Computed values

| compound | system | theory | remark | nitrogen adsorption energy ΔE_ads referenced to NH₃(g) − 3/2 H₂(g) (negative values are exothermic) [eV] |
|---|---|---|---|---|
| atomic N on the Mo/Si-terminated tetragonal MoSi2(110) surface | 1.9 N atoms/nm², most stable site | BEEF-vdW on rescaled rev-vdW-DF2 geometries | the same calculation in rev-vdW-DF2 missed its lab check on pure metals | -0.35 |